{"compound": "hydroxylated monoclinic HfO2(001), with 7.6 bridging OH per nm²", "system": "O atom (bonded to O and Hf of the surface; accepting an H bond from O) of adsorbed atomic O, coverage 0.95 per nm²", "method": "r²SCAN ΔSCF on r²SCAN+rVV10 geometries", "remark": "its lab check passed, but had no case like this", "initial-state O 1s chemical shift referenced to the substrate signal [eV]": 0.99}
{"compound": "bare hexagonal La2O3(0001)", "system": "O atom (bonded to Ru) of intact adsorbed RuO4, coverage 0.83 per nm²", "method": "r²SCAN ΔSCF on r²SCAN+rVV10 geometries", "remark": "its lab check passed, but had no case like this; the substrate's O line converged slowly", "initial-state O 1s chemical shift referenced to the substrate signal [eV]": 3.40}